DFT results

According to harmonic transition-state theory on r²SCAN+rVV10//rev-vdW-DF2, the reaction CH3C(C)C(CH)CH3* → CH3C(C)C(C)CH3* + H* on Ru(10-11) (remark: the same calculation in rev-vdW-DF2 missed its lab check on barriers) has a log10 of the forward rate coefficient in s⁻¹ at 200 °C of 9.5, a log10 of the forward rate coefficient in s⁻¹ at 300 °C of 10.2, a log10 of the forward rate coefficient in s⁻¹ at 400 °C of 10.7 and a log10 k<sub>b</sub> (s⁻¹ per site, unit coverages) at 300 °C of 3.9.
According to harmonic transition-state theory on rev-vdW-DF2, the reaction MoO2F* → MoO2* + F* on Mo(110) precovered with 10.7 O per nm² (1.12 nm² cell) (remark: this method missed its lab check on clean surfaces' barriers; the layer rearranges into a higher form than its reference, and a lower one may exist; the layer has a lower arrangement that the search missed; the barrier may be too high, as the path starts above the reactants' lowest state; the surface itself rearranges) has a log10 of the forward rate coefficient in s⁻¹ at 200 °C of -11.1, a log10 of the forward rate coefficient in s⁻¹ at 300 °C of -7.1, a log10 of the forward rate coefficient in s⁻¹ at 400 °C of -4.2 and a log10 k<sub>b</sub> (s⁻¹ per site, unit coverages) at 300 °C of 2.3.